DFT results

Compound; Space group; Case; Method; Remark; Result
hafnium nitride; #225; interstitial bromine diffusion, between jumps Br replaces a lattice N and forces it out, taken at the rate-limiting saddle for 3D migration, where Br adjoins 4 N and 4 Hf and host N lies off the regular sites; r²SCAN; -; "ħω of Br (softer of two modes perpendicular to the path, fixed host) 43 meV; energy ħω of the higher of the two Br modes transverse to the diffusion path (frozen lattice) 44 meV"
dizirconium silicide; #140; randomly distributed substitutional Zr on Si sites, 6.2 defects per 100 lattice sites, i.e. 19% of the Si sublattice, static lattice, directionally averaged; PBEsol + Kubo-Greenwood; -; "ρ_0 175 uOhm cm; ρ_res/c (c = defect concentration) 28 μΩ cm per % of sites"
amorphous In-Ga oxide (In:Ga = 1:5); -; O atom (neighbours Ga at 1.83 Å (which has 4 O), Ga at 1.85 Å (4 O), Ga at 1.98 Å (5 O)), defect-free, quenched sample 1, 1 eV broadening, energy scale calibrated to ZnO's measured peak; r²SCAN with half a core hole; "not checked against measurements; a learned potential made the glass"; O K-edge peak absorption cross section (single peak) 1.28 Mb
added K atom in a-Ta50N32O18; -; relaxed from the largest voids, site-averaged; RPBE on r²SCAN geometries; "the same calculation in r2SCAN missed its lab check; a learned potential made the glass; some hops end in hardly any well; the glass settled further at some sites; other atoms move most in some hops; single hops understate the barrier to diffusion"; "minimum single-hop barrier 1.78 eV; E_sol at the saddle point of the easiest hop, referenced to bulk K 2.78 eV"